DFT results

[r2SCAN ΔSCF] orthorhombic Hf0.5Zr0.5O2 between TiN(111) electrodes, Zr atom (bonded to 4 O at 2.18 to 2.74 Å, 1 N at 2.19 Å and 1 Al at 3.12 Å; bonded to the added Al; 2.5 Å into the orthorhombic Hf0.5Zr0.5O2 from the electrode's outer plane that the polarization points towards) at Al on Ti's site (in the electrode's outer plane that the polarization points towards) in a stack (remark: atoms' shifts narrowly missed their lab check; one small model of the interface; includes a wider rearrangement of the stack; atoms move off their sites; the stack's own moments are left out; a final state screened by an electron from the metal, up to 1 eV under the poorly screened one; the oxide's binding energies are probably too high): Zr 3d core-level shift relative to the free ZrF4 molecule (solid BE from EF, molecular BE from E_vac) = -10.37 eV
[r2SCAN ΔSCF on HSE06 geometries] amorphous ZrO2 on amorphous SiO2, mean line of the regular Zr atoms inside the amorphous ZrO2 in a stack (remark: one small model of the interface): solid-minus-gas difference in zirconium 3d binding energy, taken from the top of the valence band of amorphous ZrO2 for the solid and from the vacuum level for ZrF4 gas = -11.14 eV
[r2SCAN ΔSCF] pair of Pt(111) electrodes separated by amorphous ZrO2, Zr atom (bonded to 6 O at 2.00 to 2.27 Å; 3.9 Å into the amorphous ZrO2 from the electrode's outer plane) in a stack (remark: atoms' shifts narrowly missed their lab check; one small model of the interface; the oxide's binding energies are probably too high): Zr 3d core-level shift relative to the free ZrF4 molecule (solid BE from EF, molecular BE from E_vac) = -9.66 eV
[r2SCAN ΔSCF] amorphous ZrO2 between TiN(001) electrodes, Zr atom (bonded to 5 O at 1.97 to 2.20 Å; 3.4 Å into the amorphous ZrO2 from the electrode's outer plane) in a stack (remark: atoms' shifts narrowly missed their lab check; one small model of the interface; the stack has a lower, rebuilt form; a final state screened by an electron from the metal, up to 1 eV under the poorly screened one; the oxide's binding energies are probably too high): Zr 3d core-level shift relative to the free ZrF4 molecule (solid BE from EF, molecular BE from E_vac) = -9.04 eV